{"formula": "C6H12", "sg": "P21/c", "case": "at 3 GPa", "xc": "DD-RSH-CAM", "computed band gap [eV]": 10.59}